Task: estimate the revPBE result for hexagonal vanadium tin hydride VSnH(11$\bar{2}$0) (#187) (8.1 Å film).
Answer: average DOS within approximately ±0.2 eV of the Fermi level 0.743 states/eV per atom

Task: estimate the DFT-PBEsol result for rhombohedral CuInSe$_2$ (copper indium diselenide) (#160).
Answer: average DOS within approximately ±0.2 eV of the Fermi level 0.129 states/eV per atom

Task: estimate the DFT-r2SCAN result for the (11-20) surface of Nb2CN (R-3m) (9.5 Å film).
Answer: average DOS within approximately ±0.2 eV of the Fermi level 0.440 states/eV per atom

Task: estimate the SCAN result for Hf2Si (I4/mcm).
Answer: average DOS within approximately ±0.2 eV of the Fermi level 0.377 states/eV per atom

Q: What does DFT-PBE give for the (10-10) surface of MoAl5 (P6322) (12.8 Å film)?
A: The average DOS within approximately ±0.2 eV of the Fermi level is 0.354 states/eV per atom.

Q: What does DFT-PBE give for rhombohedral Au-In-Sn compound AuInSn(11$\bar{2}$0) (#166) (7.0 Å film) (remark: doubtful)?
A: The average DOS within approximately ±0.2 eV of the Fermi level is 0.422 states/eV per atom.

Q: What does DFT-PBEsol give for ZrNiGe2 (Pmn21)?
A: The average DOS within approximately ±0.2 eV of the Fermi level is 0.434 states/eV per atom.

Task: estimate the revPBE+D3(BJ) result for the (10$\bar{1}$0) facet of hexagonal GaSe (gallium(II) selenide) (#194) (9.8 Å film).
Answer: average DOS within approximately ±0.2 eV of the Fermi level 0.296 states/eV per atom

Task: estimate the LDA (VWN) result for θ-tantalum mononitride.
Answer: average DOS within approximately ±0.2 eV of the Fermi level 0.038 states/eV per atom

Q: What does RPBE give for a (110) film of Li (metallic lithium) (about 10 Å thick, with Pb for the outermost Li)?
A: The average DOS within approximately ±0.2 eV of the Fermi level is 0.459 states/eV per atom.

Q: What does DFT-PBE give for monoclinic Pd-Ni compound PdNi$_5$ (#10)?
A: The average DOS within approximately ±0.2 eV of the Fermi level is 1.596 states/eV per atom, the spin polarization around the Fermi energy is -78.80 % and the max. atomic spin moment m$_s$ is 0.728 μ_B.

Task: estimate the DFT-PBE result for rhombohedral iridium cobalt silicide IrCoSi$_4$(11$\bar{2}$0) (#166) (7.7 Å film).
Answer: average DOS within approximately ±0.2 eV of the Fermi level 0.500 states/eV per atom

Task: estimate the DFT (LDA) result for InZrCN (P4/mmm).
Answer: average DOS within approximately ±0.2 eV of the Fermi level 0.215 states/eV per atom and average electron speed at the Fermi level 7.409 10⁵ m/s

Task: estimate the PBE+D3(BJ) result for a sheet of rhombohedral yttrium indium chloride YInCl$_2$ (#160) (2 layers).
Answer: average DOS within approximately ±0.2 eV of the Fermi level 0.996 states/eV per atom

Task: estimate the DFT-PBEsol result for trigonal GeSiCSn(11$\bar{2}$0) (#156) (5.6 Å film).
Answer: average DOS within approximately ±0.2 eV of the Fermi level 0.323 states/eV per atom

Q: What does vdW-DF-cx give for Ta2W (Fmmm)?
A: The average DOS within approximately ±0.2 eV of the Fermi level is 0.911 states/eV per atom and the average electron speed at the Fermi level is 5.705 10⁵ m/s.

Task: estimate the DFT-PBE result for monoclinic tungsten molybdenum silicide W$_2$MoSi$_6$(1 0 0) (#12) (11.8 Å film).
Answer: average DOS within approximately ±0.2 eV of the Fermi level 0.363 states/eV per atom

Task: estimate the DFT-PBEsol result for the (010) surface of Co2AgCu (Cm) (6.5 Å film).
Answer: average DOS within approximately ±0.2 eV of the Fermi level 1.012 states/eV per atom, spin polarization around the Fermi energy -69.48 % and max. atomic spin moment m$_s$ 1.831 μ_B

Q: What does DFT-PBEsol give for hexagonal NbSiC$_2$(11$\bar{2}$0) (#186) (4.8 Å film)?
A: The average DOS within approximately ±0.2 eV of the Fermi level is 0.241 states/eV per atom.

Q: What does DFT-PBEsol give for trigonal ordered W$_{0.5}$Mo$_{0.5}$N (#156)?
A: The average DOS within approximately ±0.2 eV of the Fermi level is 0.644 states/eV per atom, the G$_{VRH}$ is 77.48 GPa, the Young's modulus (Voigt–Reuss–Hill average) is 214.1 GPa, the elastic stiffness constant C$_{11}$ is 374.4 GPa, the elastic stiffness constant C$_{12}$ is 208.3 GPa and the elastic stiffness constant C$_{13}$ is 250.8 GPa.

Task: estimate the DFT-PBE result for B20 PtAl(0 0 1) (#198) (4.9 Å film).
Answer: average DOS within approximately ±0.2 eV of the Fermi level 0.399 states/eV per atom

Q: What does rev-vdW-DF2 give for TiGaSb (Fdd2)?
A: The average DOS within approximately ±0.2 eV of the Fermi level is 0.387 states/eV per atom.

Q: What does DFT-PBE give for tetragonal Ag-Ni-Sn compound Ag$_2$NiSn(1 0 0) (#129) (8.4 Å film) (remark: doubtful)?
A: The average DOS within approximately ±0.2 eV of the Fermi level is 0.395 states/eV per atom.

Task: estimate the WC result for a (010) film of Co-Fe compound CoFe (about 12 Å thick ({110} on the underlying cubic axes)).
Answer: average DOS within approximately ±0.2 eV of the Fermi level 0.960 states/eV per atom, spin polarization around the Fermi energy -61.19 % and max. atomic spin moment m$_s$ 2.754 μ_B

Task: estimate the DFT-r2SCAN result for orthorhombic niobium tungsten silicide NbWSi$_4$(1 0 0) (#65) (9.1 Å film).
Answer: average DOS within approximately ±0.2 eV of the Fermi level 0.496 states/eV per atom

Q: What does DFT-r2SCAN give for the (110) surface of InPb4Te5 (I4/mmm) (12.8 Å film)?
A: The average DOS within approximately ±0.2 eV of the Fermi level is 0.144 states/eV per atom.

Q: What does DFT (LDA) give for CuAu-type LiBi(1 1 0) (7.1 Å film)?
A: The average DOS within approximately ±0.2 eV of the Fermi level is 0.512 states/eV per atom.

Q: What does DFT-PBE give for tetragonal molybdenum chromium boride MoCrB$_2$(1 1 0) (#109) (4.3 Å film) (remark: doubtful)?
A: The average DOS within approximately ±0.2 eV of the Fermi level is 0.646 states/eV per atom.

Q: What does r2SCAN+D3(BJ)-ATM give for hexagonal Mg-Au-Al compound MgAu$_2$Al(10$\bar{1}$0) (#194) (7.6 Å film) (remark: doubtful)?
A: The average DOS within approximately ±0.2 eV of the Fermi level is 0.356 states/eV per atom.

Task: estimate the DFT-PBE result for cubic Ta-Os-Al compound TaOs$_2$Al(1 1 0) (#225) (8.7 Å film).
Answer: average DOS within approximately ±0.2 eV of the Fermi level 0.594 states/eV per atom

Task: estimate the DFT-PBEsol result for the (010) surface of Fe3Co (Cmmm) (4.0 Å film).
Answer: average DOS within approximately ±0.2 eV of the Fermi level 0.975 states/eV per atom, spin polarization around the Fermi energy -58.88 % and max. atomic spin moment m$_s$ 2.676 μ_B

Q: What does r2SCAN+rVV10 give for the (10-10) surface of hcp Ir (P63/mmc) (14.3 Å film)?
A: The average DOS within approximately ±0.2 eV of the Fermi level is 1.332 states/eV per atom.